DFT results

- Na<sub>2</sub>Sb<sub>2</sub>(C<sub>2</sub>O<sub>4</sub>)F<sub>6</sub> (space group C2/c, #15): DFT (r2SCAN) B/G 1.80, longitudinal sound velocity 3.64 km/s, shear wave velocity 2.06 km/s, average sound velocity 2.29 km/s, θ<sub>D</sub> 283 K, glass limit of κ<sub>lat</sub> 0.75 W/(m·K)
- Pd<sub>3</sub>Zn<sub>8</sub> (space group C2/m, #12): DFT (r2SCAN) spectral width of the indefinite-permittivity range 0.00 eV, interband ε<sub>2</sub> averaged over 800–2500 nm 36
- Cs2Rb2ZnAs2 (space group R-3m): r2SCAN+rVV10 m<sub>e</sub>* 0.29 m_0
- SrReON<sub>2</sub> (space group P1, #1): DFT (r2SCAN) average volume of strontium atoms by Bader partitioning 15.2 Å3, average volume of rhenium atoms by Bader partitioning 10.0 Å3, average volume of oxygen atoms by Bader partitioning 12.0 Å3, average volume of nitrogen atoms by Bader partitioning 12.1 Å3
- CoIn<sub>2</sub>SnO<sub>6</sub> (space group R3, #146): r2SCAN+U main component V<sub>zz</sub> of the EFG tensor at Co 9.19 ×10²¹ V/m², quadrupole asymmetry parameter for cobalt 0.00, Co quadrupolar coupling magnitude 93.3 MHz, highest ν<sub>NQR</sub>(Co) 20.0 MHz, main component V<sub>zz</sub> of the EFG tensor at Sn 2.58 ×10²¹ V/m², quadrupole asymmetry parameter for tin 0.00
- V3Zn3Al (space group P63/m): DFT (r2SCAN) 3d orbital population per V atom (occupied states) 4.1, barycentre of the filled part of the V 3d band referenced to the Fermi energy -1.54 eV, 3d orbital population per Zn atom (occupied states) 9.9, barycentre of the filled part of the Zn 3d band referenced to the Fermi energy -7.63 eV, 3p orbital population per Al atom (occupied states) 2.8, barycentre of the filled part of the Al 3p band referenced to the Fermi energy -3.16 eV
- Hf<sub>2</sub>Nb<sub>2</sub>Rh (space group I4/mmm, #139): DFT (r2SCAN) average volume of hafnium atoms by Bader partitioning 15.4 Å3, average volume of niobium atoms by Bader partitioning 19.1 Å3, average volume of rhodium atoms by Bader partitioning 22.4 Å3
- KFePO<sub>4</sub> (space group P2<sub>1</sub>/c, #14): r2SCAN+U 2p orbital population per O atom (occupied states) 5.1, occupied O 2p band center relative to the valence band maximum -4.27 eV
- KMo<sub>3</sub>O<sub>6</sub>(PO<sub>4</sub>)<sub>2</sub> (space group P2<sub>1</sub>/m, #11): r2SCAN+U 46 component of the elastic stiffness tensor in Voigt notation -0.7 GPa
- TlSrFeCl<sub>5</sub> (space group C2/c, #15): r2SCAN+U+rVV10 m<sub>e</sub>* 30.00 m_0
- C12H8CoN8 (space group P-1): r2SCAN+rVV10 bandgap pressure coefficient α<sub>P</sub> -34.1 meV/GPa, calculated derivative of the band gap with respect to ln V 0.53 eV, calculated V(∂E<sub>g</sub>^dir/∂V) 0.56 eV, relative change in magnetic moment per unit volumetric strain, (dM/M)/(dV/V) -0.01, bulk modulus 15.5 GPa
- lanthanum sulfide chloride (space group P4/nmm, #129): r2SCAN+rVV10 average volume of lanthanum atoms by Bader partitioning 21.1 Å3, average volume of sulfur atoms by Bader partitioning 29.7 Å3, average volume of chlorine atoms by Bader partitioning 29.8 Å3
- Na<sub>3</sub>CrV<sub>3</sub>Se<sub>8</sub> (space group R-3m, #166): hybrid DFT (HSE06) calculated band gap E<sub>g</sub> 0.00 eV
- HfTiV<sub>2</sub>Ge<sub>2</sub> (space group I4mm, #107): DFT (r2SCAN) average volume of hafnium atoms by Bader partitioning 14.9 Å3, average volume of titanium atoms by Bader partitioning 11.6 Å3, average volume of vanadium atoms by Bader partitioning 12.5 Å3, average volume of germanium atoms by Bader partitioning 21.9 Å3
- CrCo<sub>2</sub>Pd<sub>6</sub> (space group Fmmm, #69): DFT (r2SCAN) average Cr Bader charge 1.01 e, average Co Bader charge 0.44 e, average Pd Bader charge -0.32 e
- Ti<sub>5</sub>Ge<sub>4</sub> (space group P4<sub>1</sub>2<sub>1</sub>2, #92): DFT (r2SCAN) cell volume per atom 16.0 Å^3/atom